Simulation summary

one O2 molecule on free-standing monolayer h-BN with a triangular 16-atom hole (ten B and six N) whose 12 rim atoms are replaced by O, the relaxed defect's two sides differ, and one is called the upper by HSE06-D3(BJ) on r2SCAN+rVV10 geometries (remark: r2SCAN+rVV10 missed its lab check on the few such cases measured) => E_ads,phys (upper side, < 0 if bound) -0.069 eV
clean (110)-oriented GaAs surface, reaction InCl(g) → InCl* (adsorption of a growth species), surface cell area 1.35 nm² by ωB97M-V//r2SCAN+rVV10 (remark: not checked against measurements) => adsorption energy (negative values indicate binding) -1.42 eV
atomic Cl on the Sc-terminated ScSi(010) surface, axes c < a < b, 1.7 Cl atoms/nm², most stable site by BEEF-vdW on rescaled rev-vdW-DF2 geometries (remark: the same calculation in rev-vdW-DF2 missed its lab check on pure metals) => Cl adsorption energy relative to gas-phase HCl − ½ H2, negative when exothermic -2.41 eV
one Ne atom on free-standing graphene with a trivacancy by HSE06-D3(BJ) on r2SCAN+rVV10 geometries (remark: r2SCAN+rVV10 missed its lab check on the few such cases measured) => physical adsorption energy (negative = energetically favorable) -0.032 eV